(111)-oriented silicon in which every top surface atom carries one F atom, etch step (*Si)SiF3 + HCl(g) → *SiH + SiClF3(g) (HCl breaking the last Si-Si back bond; once the site has reacted with 2 F2), 1.15 nm² surface cell / transition-state theory on RPBE//r2SCAN+rVV10 (remark: r2SCAN+rVV10 missed its lab check on barriers; a lower path may exist; an adsorbed atom starts beneath the surface; other bonds change too) / log10 of the rate of crossing the barrier in s⁻¹ (from the gas at 1 Torr, per free site, 25 °C): -32.9 / log10 of the rate of crossing the barrier in s⁻¹ (from the gas at 1 Torr, per free site, 250 °C): -17.6 / log10 of the rate of crossing the barrier in s⁻¹ (from the gas at 1 Torr, per free site, 600 °C): -9.3
bare W(110) surface, methoxo(methyl)bis(methylcyclopentadienyl)hafnium adsorbed on a full inhibitor layer of acetylacetone (enol) (bound by Hacac → C5H7O2* + ½ H2; 2.7 per nm²), less one molecule per cell,, supercell area 1.48 nm², p_gas = 10 Pa / transition-state theory on r2SCAN+rVV10 (remark: not checked against measurements; with estimated vibrations) / log10 of the equilibrium fractional coverage by the intact molecule, ignoring reactions (250 °C): -0.1
interstitially incorporated Cu in amorphous TeO2, total cell charge 0, mean over cells of the lowest-energy site / DD-PBE0 on r2SCAN geometries (remark: not checked against measurements; a learned potential made the glass) / solution energy (against a free Cu atom): -2.13 eV
methylated amorphous SiO2 as a model for SiOCH, with 2.8 Si–CH3 nm⁻² and 1.4 OH nm⁻², reaction O-H* + Ru(EtCp)(dmpd) → O-Ru(EtCp)* + Hdmpd (Ru(EtCp)(dmpd) = (2,4-dimethylpentadienyl)(ethylcyclopentadienyl)ruthenium) at a full inhibitor layer of bis(dimethylamino)dimethylsilane (bound by SiMe2(NMe2)2 + H* → SiC4H12N* + C2H7N; 0.7 per nm²), supercell area 1.45 nm², p_gas = 10 Pa / transition-state theory on r2SCAN+rVV10 (remark: not checked against measurements; from a constrained structure, not a true saddle; one patch of a glass that a learned potential made; the slab may have a lower form; the top may be a constrained point on the way into the layer; with estimated vibrations) / log10 of the net rate per site in s⁻¹, ignoring competing reactions (150 °C): -17.4 / log10 of the net rate per site in s⁻¹, ignoring competing reactions (250 °C): -13.3 / log10 of the net rate per site in s⁻¹, ignoring competing reactions (350 °C): -11.0
non-crystalline InGaZnO4 formed by cooling at 270 kelvin per picosecond, Ga atom (bonded to 5 O at 1.81 to 2.14 Å), non-defective cell, melt-quench realization 5 / HSE06 on r2SCAN geometries (remark: such values missed their lab check; a learned potential made the glass) / quadrupole coupling C_Q of ⁷¹Ga: -25.6 MHz
amorphous indium zinc oxide with an atomic In:Zn ratio of 1:5, Zn atom (neighbours O at 1.93, 1.93 and 2.02 Å; nearest metal Zn at 2.74 Å; 1.94 Å from the defect) at an O vacancy (charge +1; the missing O was bonded to 4 Zn; nearest metals Zn at 1.9 Å, Zn at 1.9 Å, Zn at 2.0 Å, Zn at 2.1 Å and Zn at 3.5 Å) / r²SCAN (remark: not checked against measurements; a learned potential made the glass; it may ionize in a larger cell; the isotropic part lacks core polarization; this form is never the stable one in HSE06) / isotropic ⁶⁷Zn hyperfine coupling: 144 MHz / principal ⁶⁷Zn hyperfine value (smallest in size): 135 MHz / principal ⁶⁷Zn hyperfine value (middle in size): 138 MHz / principal ⁶⁷Zn hyperfine value (largest in size): 159 MHz
molybdenum disilicide, (1 1 -1) face, C11b structure, unreconstructed, vicinal to (110), third lowest-energy edge termination in PBEsol at midway chemical potentials, whose least coordinated atom is Mo with 5 neighbours, with 1 fewer Si atom per period than the crystal and its terraces would have / RPBE on rescaled PBEsol geometries (remark: not checked against measurements) / surface energy (chemical potentials midway between the pure elements' limits): 2.44 J/m2
amorphous 2:2:1 indium-gallium-zinc oxide, O atom (bonded to 1 In, 1 Ga and 1 Zn; 2.71 Å from the defect) at interstitial H (charge -1; as H on metal; nearest metals Ga at 1.6 Å, In at 2.5 Å, Zn at 3.3 Å, Zn at 3.3 Å and In at 3.3 Å) / r²SCAN (remark: not checked against measurements; a learned potential made the glass; usually not the lowest form at this charge; without the cell's charged background, about 0.2 eV higher per unit of positive charge; with the core hole its sign may differ) / initial-state O 1s binding-energy shift (relative to its element's mean in the defect-free film): -0.84 eV / initial-state O 1s binding-energy shift (relative to the same atom without the defect): -0.05 eV
m-hafnium oxide, chromium-on-hafnium substitution (Cr_Hf), charge -2, spin 2, about C1 symmetry, nucleus: Hf with 7 O at 2.04 to 2.28 Å, 3.48 Å from the atom with the most spin, mean of 2 alike / PBEsol on HSE06 geometries (remark: hardly checked against measurements for such a metal; the isotropic part lacks core polarization) / isotropic ¹⁷⁷Hf hyperfine coupling a: 2.03 MHz / axial ¹⁷⁷Hf hyperfine coupling b (A∥ = a + 2b): 0.10 MHz
otherwise H-covered Ge(110), reaction Si3H8(g) → SiH(SiH3)2* + H* (dissociative adsorption) at two bonded surface atoms (bare Ge and bare Ge), 1.36 nm² cell / HSE06-D3(BJ)//r2SCAN+rVV10 with a ωB97M-V cluster correction (remark: r2SCAN+rVV10 missed its lab check on barriers) / activation barrier (from the adsorbed state): 0.89 eV / transition-state energy (relative to the separated reactants): 0.21 eV / reverse barrier: 2.19 eV / overall barrier (largest rise from any state to a later one): 0.89 eV
SiO adsorbate on Mo5Si3(110), Si-terminated / detailed balance with unit sticking on rev-vdW-DF2 (remark: this method missed its lab check on binding energies) / log10 of the desorption rate constant in s⁻¹ (200 °C): -7.3 / log10 of the desorption rate constant in s⁻¹ (300 °C): -3.2 / log10 of the desorption rate constant in s⁻¹ (400 °C): -0.3
reaction cyclo[CH(O)CHCHCHCH]* → (Cp)* + O* on Rh(111) precovered with 9.9 O per nm², surface cell area 1.01 nm² / harmonic transition-state theory on rev-vdW-DF2 (remark: this method missed its lab check on clean surfaces' barriers; the layer rearranges into a higher form than its reference, and a lower one may exist; the search may have missed a lower arrangement of the layer) / log10 of the forward rate constant in s⁻¹ (200 °C): 1.4 / log10 of the forward rate constant in s⁻¹ (300 °C): 3.6 / log10 of the forward rate constant in s⁻¹ (400 °C): 5.1 / log10 of the backward rate constant in s⁻¹ (300 °C, per site at unit coverages): 1.1
process e⁻ + AgCl(N2) → AgCl⁻ + N2 (DEA, gas phase) / CCSD(T)//ωB97X-D3(BJ) (remark: not checked against measurements) / thermochemical threshold energy at 0 K: -1.00 eV
O vacancy near the nitrided SiO2/4H-SiC interface (polar faces), d = 5.5 Å into a-SiO2 from interface #1, 4H-SiC(0001) (Si face)/SiO2 (nitrided), site CN = 2 (Si) / TASK (remark: one site in one model; a metastable level in HSE06; not converged with the cell's size; the same calculation in HSE06 missed its lab check) / transition level above valence band of 4H-SiC (+2/+1): 0.58 eV
nickel monoaluminide (Pm-3m, #221), triaxial tension, σ1 = σ2 = σ3 / r²SCAN (remark: not checked against measurements; approximate; only a few wavevectors were tested) / true stress at the first instability (by a soft phonon): 26.7 GPa / engineering mean linear strain at the first instability: 9.6 %
cubic gallium arsenide, gold-on-gallium substitution (Au_Ga) / DD-RSH-CAM (remark: a further charge may be stable) / highest stable charge: 0.00 e / lowest stable charge: -2 e
amorphous In-Ga-Zn oxide (In:Ga:Zn = 1:1:4), O atom (bonded to 1 In and 3 Zn; 3.86 Å from the defect) at interstitial H (charge -1; as H on metal; nearest metals Zn at 1.7 Å, Zn at 1.8 Å, Zn at 2.4 Å, Zn at 2.6 Å and Zn at 2.6 Å) / LAK on r2SCAN geometries (remark: such values missed their lab check; a learned potential made the glass; usually not the lowest form at this charge) / quadrupole coupling C_Q of ¹⁷O: -3.05 MHz
superlattice intrinsic stacking fault on (1 1 1) with displacement vector 1/3[-1 -1 2] in L12 Al3Lu / r²SCAN / excess volume per area: -0.14 Å / shortest Al-Al distance: 2.71 Å / shortest Al-Lu distance: 2.93 Å / shortest Lu-Lu distance: 4.08 Å
amorphous indium gallium oxide with an atomic In:Ga ratio of 1:1, O atom (bonded to 3 In and 1 Ga; 2.90 Å from the defect) at interstitial H (charge -1; as H on metal; nearest metals In at 1.8 Å, Ga at 2.7 Å, In at 2.8 Å, Ga at 2.9 Å and Ga at 3.1 Å) / r²SCAN (remark: not checked against measurements; a learned potential made the glass; usually not the lowest form at this charge; without the cell's charged background, about 0.2 eV higher per unit of positive charge; with the core hole its sign may differ) / initial-state O 1s binding-energy shift (relative to its element's mean in the defect-free film): -0.17 eV / initial-state O 1s binding-energy shift (relative to the same atom without the defect): -0.16 eV
metathesis reaction Ga(CH3)3(g) + SiH3N(CH3)2(g) → Ga(N(CH3)2)(CH3)2(g) + SiH3CH3(g) / PBE0-D3(BJ)//ωB97X-D3(BJ) (remark: not checked against measurements) / activation enthalpy at 298 K (from separated reactants, singlet path): 43.6 kJ/mol
cubic diamond (carbon), interstitial carbon (C_i), charge +1, spin 1/2, about D2 symmetry, nucleus: C with 4 C at 1.49 to 1.55 Å, 2.23 Å from the atom with the most spin, mean of 4 alike / PBEsol on HSE06 geometries / isotropic ¹³C hyperfine coupling a: 22.7 MHz / axial ¹³C hyperfine coupling b (A∥ = a + 2b): 4.04 MHz / net spin on the atom (in its Voronoi cell): 0.031 electrons
amorphous carbon-doped silicon oxide (SiCOH) with a methyl/Si molar ratio of unity (represented by Si22C22O33H66), one Ar atom, closest guest–host pair Ar···H at 2.67 Å, in one cell's bottleneck centred 1.81 Å from the nearest atom of the glass without the guest / PBE0-D3(BJ) on r2SCAN+rVV10 geometries (remark: not checked against measurements; the glass is a bond-switching model; the top is approximate, as no saddle converged) / barrier to permeation (highest point of the easiest path through the glass, relative to the free gas): 0.27 eV / barrier to diffusion (highest point of the easiest path through the glass, relative to the lowest site): 0.47 eV
gas-phase ion-pair formation e⁻ + GaMe2(vinyl) → GaMe2⁺ + C2H3⁻ + e⁻ / ωB97M-V//ωB97X-D3(BJ) (remark: not checked against measurements) / thermochemical threshold energy at 0 K: 8.80 eV
a-Al2O3 with a surface OH coverage of 7.2 per nm², reaction [C4H9O3P]H* + MoCl5 → [C4H9O3P]MoCl4* + HCl at a full inhibitor layer of butylphosphonic acid (bound by BuPO3H2 + OH* → PC4H10O3* + H2O; 5.4 per nm²), less one molecule per cell,, 1.11 nm² supercell / optB88-vdW//r2SCAN+rVV10 (remark: not checked against measurements; from a constrained structure, not a true saddle; one patch of a glass that a learned potential made; the reference layer relaxed to a lower form; the slab has a lower form; the true top may be higher) / transition-state energy (relative to the separated reactants): -0.86 eV / activation barrier (from the adsorbed state): 0.65 eV